| compound | symmetry | functional | d ln μ/d ln V of the magnetic moment μ | bulk modulus B [GPa] |
|---|---|---|---|---|
| hexagonal Ca<sub>2</sub>Co<sub>12</sub>P<sub>7</sub> | P-6 | r²SCAN | 1.37 | 182 |
| Y12ZrIn3 | P4/mmm | r²SCAN | 0.75 | 48.2 |
| orthorhombic GeInLa<sub>2</sub> | Amm2 | r²SCAN | 0.11 | 58.0 |
| tetragonal AsGe<sub>2</sub>Sr<sub>5</sub> | I4/mcm | r²SCAN | -0.16 | 34.6 |
| cubic Ca<sub>3</sub>Ni<sub>4</sub>Sn<sub>4</sub> | I-43m | r²SCAN | 1.62 | 79.5 |
| tetragonal Pt<sub>5</sub>Rh<sub>4</sub>Ru | P4/mmm | r²SCAN | 20.4 | 261 |
| tetragonal GaMn<sub>2</sub>Zr<sub>3</sub> | P4/mmm | r²SCAN | 0.82 | 94.2 |
| orthorhombic Co<sub>3</sub>FO<sub>5</sub> | Pmn2<sub>1</sub> | r2SCAN+U | 2.60 | 188 |